CuAu-type NaBi, (110) face, d_slab = 14.4 Å / AM05 / surface energy 0.35 J/m^2
marcasite FeTe2 in Pnnm, (001) surface, 3.9 Å film / PBEsol (remark: doubtful: it includes the strain energy of another functional's geometry) / surface energy 0.91 J/m^2